Within r2SCAN meta-GGA, a dilute Fe solute in LuPt2Si (Pnma) (remark: it replaces Si; with a chemical potential of -1.17 eV for the replaced atom) is found to have an impurity solution energy relative to its pure element of 0.72 eV. A dilute Ba impurity in α-dicobalt silicide was studied in r2SCAN meta-GGA (remark: it replaces Si; with a chemical potential of -0.96 eV for the replaced atom), where its impurity solution energy relative to its pure element equals 6.68 eV.